DFT results

When a pair made of a gallium substitutional on silicon and a carbon vacancy in 4H-CSi (4H polytype, charge 0, spin 1/2, on the hexagonal site of Si and the quasi-cubic site of C, about Cs symmetry, nucleus: C with 4 Si at 1.88 to 1.91 Å, 1.89 Å from the atom with the most spin) is calculated with DD-PBE0 on HSE06 geometries, the A_iso(¹³C) is 24.4 MHz, the dipolar part of the ¹³C hyperfine interaction, (A∥ − A_iso)/2 is 2.25 MHz and the spin-up minus spin-down electron count in the atom's Voronoi cell is 0.027 electrons. We ran HSE06 on a pair made of the vacancy and the vacancy in diamond (C) (charge -1, spin 1/2, about Cs symmetry, nucleus: C with 4 C at 1.53 to 1.55 Å, 3.88 Å from the atom with the most spin, mean of 2 alike) (remark: may be spin-contaminated) and found that its A_iso(¹³C) is -29.3 MHz, its dipolar part of the ¹³C hyperfine interaction, (A∥ − A_iso)/2 is -4.09 MHz, its spin-up minus spin-down electron count in the atom's Voronoi cell is -0.033 electrons, its Ns↑ − Ns↓ in the atom's PAW sphere is -0.005 electrons and its PAW-sphere p spin population of the atom is -0.021 electrons.